First-principles data

| compound | space group | system | method | surface energy per unit area [J/m2] |
|---|---|---|---|---|
| tetragonal ordered Hf₀.₆Ti₀.₄N | I4/mmm, no. 139 | (001) surface, 11.0 Å film | r2SCAN+SOC | 1.3 |